rutile GeO2 (No. 136), Ir_Ge defect, M_tot = 1 μ_B at q = 0, M_tot = 0 μ_B at q = -1 by r²SCAN (remark: this method missed its lab check) => (0/1-) level relative to the valence band maximum 2.12 eV, (0/1-) level's depth below the conduction band minimum 0.39 eV